[RPBE] diffusion of tantalum in bulk copper (remark: the same calculation in r2SCAN missed its lab check): migration barrier of the pair of substitutional Ta and a vacancy on Cu sites = 0.79 eV